Calculated properties

## Si(111):H with one H per top Si, etch step (*Si)SiCl3 + HF(g) + H2O(g) → *SiH + H2O(g) + SiCl3F(g) (HF breaking the last Si-Si back bond, with H2O as the proton's relay), 1.15 nm² supercell
RPBE//r2SCAN+rVV10 results
remark: not checked against measurements
co-adsorption energy of both molecules before reaction (negative if bound): -0.25 eV
reaction energy (from the separated reactants to the separated products): -1.42 eV
reaction energy (from the separated reactants to the adsorbed products, before desorption): -1.23 eV
desorption energy of both gaseous products: -0.19 eV